## β-Si3N4(0001) with 6.0 NH2 and 6.0 NH per nm², N atom (in BCl2H5HfN3; bonded to 2 H, B and Hf) of the adsorbed product of the step Hf-N-H* + BCl3 → Hf-N-BCl2* + HCl (earlier: HfCl4 binds at N-H and loses Cl as HCl, then NH3 replaces the grafted group's Cl with NH2, releasing HCl (three times)), coverage 0.67 per nm²
PBEsol ΔSCF on r2SCAN+rVV10 geometries results
remark: its lab check passed, but had no case like this; the product may have lower forms
N 1s core-level binding energy (CLBE, from the surface's pre-adsorption vacuum level, aligned to one measured peak): 402.49 eV
ΔBE(N 1s) vs. the substrate peak: 1.94 eV

## α-cristobalite SiO2(101) with 4.9 Q³ silanols/nm², N atom (in C4H15HfN2O3Si; bonded to 2 C, Si and Hf) of the adsorbed product of the step Hf-O-H* + SiH(NMe2)3 → Hf-O-SiH(NMe2)2* + HNMe2 (earlier: HfCl4 binds at O-H and loses Cl as HCl, then H2O replaces the grafted group's Cl with OH, releasing HCl (three times)), at a coverage of 0.61/nm²
PBEsol ΔSCF on r2SCAN+rVV10 geometries results
remark: its lab check passed, but had no case like this; the product may have lower forms
N 1s core-level binding energy (CLBE, from the surface's pre-adsorption vacuum level, aligned to one measured peak): 404.94 eV

## hydroxylated monoclinic HfO2(-111) surface (2.3 terminal OH/nm², 2.3 bridging OH/nm²), N atom (in C6H17HfN2; bonded to 2 C and Hf) of the adsorbed product of the step O-Hf(NEtMe)3* → O-HfH(NEtMe)2* + MeN=CHMe (earlier: Hf(NEtMe)4 binds at O-H and loses NEtMe as HNEtMe), at a coverage of 0.76/nm²
HSE06 ΔSCF on r2SCAN+rVV10 geometries results
remark: its lab check passed, but had no case like this; the product may have lower forms
N 1s core-level binding energy (CLBE, from the surface's pre-adsorption vacuum level, aligned to one measured peak): 402.57 eV